Calculated properties

1. Hf₃Zr₂In [Cmmm]: r²SCAN average partial charge on hafnium by Bader partitioning 0.12 e, average partial charge on zirconium by Bader partitioning 0.51 e, average partial charge on indium by Bader partitioning -1.36 e